PBE+rVV10L run on AlBP2 [P-4m2] (remark: doubtful: the cell and its end members may not have kept one structure) finished: mixing enthalpy with respect to F4̄3m BP and F4̄3m AlP = 261.4 meV per atom